Computed values

According to optB86b-vdW, a bilayer of SnSSe (S-Sn-Se from the bottom) on ZrS2 sliding from AbC AcB to AbC BaC stacking (sites lettered from the bottom, anions in capitals, strained to a common lattice) (remark: not checked against measurements) has a lattice constant of 3.700 Å, a change in the electrostatic potential step (vacuum above minus below) of -68.2 mV and a switchable 2D polarization (half the magnitude of the change in the vertical dipole per area) of 0.302 pC/m. At the rev-vdW-DF2 level, a HfSSe (S-Hf-Se from the bottom) on HfSe$_{2}$ bilayer as its top layer slides from the AbC AbC into the AbC BcA stacking (sites lettered from the bottom, anions in capitals, strained to a common lattice) (remark: not checked against measurements) shows a lattice constant of 3.703 Å, a change in the electrostatic potential step (vacuum above minus below) of -60.1 mV and a switchable 2D polarization (half the magnitude of the change in the vertical dipole per area) of 0.266 pC/m. At the r2SCAN+rVV10 level, a bilayer of H-WSTe (S-W-Te from the bottom) sliding from AbA BaB to AbA CbC stacking (sites lettered from the bottom, anions in capitals) shows a lattice constant (fixed at the lone layer's) of 3.350 Å. At the GGA-PBEsol level, a single CuInP$_{2}$S$_{6}$-type layer of AgBiP$_{2}$Se$_{6}$ (relaxed from a polar start, dipole pointing up) (remark: not checked against measurements) shows a lattice constant of 6.591 Å, a thickness between its outer atomic planes of 3.52 Å, an out-of-plane 2D polarization (positive upward) of 1.71 pC/m and an electrostatic potential step (vacuum above minus below) of 0.193 V. According to GGA-PBEsol, AlInSe$_{2}$Te monolayer (α-In$_{2}$Se$_{3}$ type, Se-Al-Te-In-Se bottom to top) (relaxed from a polar start, fourfold metal below and sixfold above) (remark: not checked against measurements; the polar form is unstable; another form is lower than the polar one) has a lattice constant of 3.978 Å. According to r2SCAN+rVV10, a bilayer of MoSiGeN4 (N-Ge-N-Mo-N-Si-N from the bottom) on MoSi2N4 sliding from AbBcBbA BcCaCcB to AbBcBbA CaAbAaC stacking (sites lettered from the bottom, anions in capitals, strained to a common lattice) (remark: not checked against measurements) has a lattice constant of 2.915 Å, a biaxial strain of the MoSi2N4 layer of 0.85 %, a biaxial strain of the MoSiGeN4 (N-Ge-N-Mo-N-Si-N from the bottom) layer of -0.91 %, a magnitude of the electrostatic potential step across a lone MoSiGeN4 layer on this lattice of 0.579 V, a change in the electrostatic potential step (vacuum above minus below) of -223.5 mV and a switchable 2D polarization (half the magnitude of the change in the vertical dipole per area) of 0.989 pC/m. According to r2SCAN+rVV10, a bilayer of BiTeI (Te-Bi-I from the bottom) sliding from AbC AbC to AbC BcA stacking (sites lettered from the bottom, anions in capitals) has a lattice constant (fixed at the lone layer's) of 4.352 Å. According to optB86b-vdW, an antiparallel-stacked GeI$_{2}$ bilayer (interlayer sliding, AbC AcB → AbC BaC) (sites lettered from the bottom, anions in capitals) (remark: not checked against measurements) has a lattice constant (fixed at the lone layer's) of 4.215 Å, a change in the electrostatic potential step (vacuum above minus below) of -18.7 mV, a switchable 2D polarization (half the magnitude of the change in the vertical dipole per area) of 0.083 pC/m, a 2D elastic constant C11 of one layer of 26.5 N/m and a 2D elastic constant C12 of one layer of 6.6 N/m.